Simulation summary

4H-SiC, Si_i defect, 4H polytype, charge +3, spin 1/2, about C3v symmetry, nucleus: C with 4 Si at 1.87 to 1.90 Å, 4.7 Å from the atom with the most spin, mean of 3 alike; DD-PBE0 on HSE06 geometries (remark: this charge is never the stable one); isotropic ¹³C hyperfine coupling a: 6.17 MHz; axial ¹³C hyperfine coupling b (A∥ = a + 2b): 0.80 MHz; net spin on the atom (in its Voronoi cell): 0.008 electrons
cubic diamond (C), C_i defect, charge -1, spin 1/2, about C2v symmetry, nucleus: C with 4 C at 1.56 to 1.58 Å, 2.56 Å from the atom with the most spin, mean of 2 alike; PBEsol on HSE06 geometries; isotropic ¹³C hyperfine coupling a: 9.07 MHz; axial ¹³C hyperfine coupling b (A∥ = a + 2b): 0.83 MHz; net spin on the atom (in its Voronoi cell): 0.008 electrons